First-principles data

Q: What does PBEsol+D3(BJ) give for B3 BeS ((001) biaxial strain, ε = -1%)?
A: The V/N is 14 Å³ per atom.

Q: What does DFT (LDA) give for trigonal Mg2VO3 [P-3m1, #164]?
A: The electronic density of states near the Fermi level (within about 0.2 eV) is 0.287 states/eV per atom.

Q: What does PBEsol+SOC give for Sc2MnCuGa4 [Amm2]?
A: The magnetic moment per atom is 0.3 μ_B/atom.

Q: What does hybrid DFT (HSE06) give for TiRuFeGe [F-43m]?
A: The computed minimum direct band gap is 1.501 eV and the median optical transition energy is 4.044 eV.

Task: estimate the PET-OMat-S (machine-learned potential) result for hexagonal Zr12Al5GaN6 [P-62m, #189].
Answer: frequency of the lowest Γ-point optical mode (negative values denote imaginary frequencies) 63.18 1/cm

Task: estimate the MN12-SX result for monoclinic LiSeAsS [Cm, #8] ((100) biaxial strain, ε = +0.5%).
Answer: optical absorption threshold at 10 per micron 1.061 eV, spectral reflectance at 589 nm 35.55 %, real refractive index (589 nm) 2.784, 589 nm extinction coefficient 1.721, real refractive index (193 nm) 2.034 and 193 nm extinction coefficient 1.366

Q: What does MACE-MPA-0 (machine-learned potential) give for orthorhombic Ti3Rh2Cu2Al [Pmm2, #25] (ε_biax = +2.4% in the (001) plane, all other strains zero)?
A: The strain-induced change in total energy is 13.66 meV atom⁻¹ and the half-trace of the in-plane stress tensor (compression negative) is 5.826 GPa.

Task: estimate the DFT (PBEsol) result for CoAu2Sn2 [P3m1].
Answer: formation energy 0.0 eV atom⁻¹